## Ga$_4$PSb$_3$ [Amm2]
PW91 results
remark: doubtful: it includes the strain energy of another functional's geometry
ΔH$_f$: -0.2 eV/atom

## ScCrC$_2$ [P6$_3$/mmc]
DFT-PBEsol results
ΔH$_f$: -0.4 eV/atom

## Au$_3$Cu$_5$In$_8$ [P-3m1]
DFT-PBEsol results
ΔH$_f$: -0.1 eV/atom

## HfSSe [P3m1], P3m1 order with 25% unlike pairs
PBE+D3(BJ) results
ΔH$_f$: -1.5 eV/atom

## WAsBr [P-6m2]
MS2 results
remark: doubtful: it includes the strain energy of another functional's geometry
ΔH$_f$: 0.2 eV/atom

## HfSiC$_2$ [R3m]
rSCAN results
remark: doubtful: it includes the strain energy of another functional's geometry
ΔH$_f$: -0.1 eV/atom

## CaNiPCl [I-4m2]
MACE-MPA-0 (machine-learned potential) results
ΔH$_f$: -0.7 eV/atom

## Mn$_2$STe [R-3m]
DFT-r2SCAN results
remark: not the ground state; doubtful: it includes the strain energy of another functional's geometry
ΔH$_f$: -0.7 eV/atom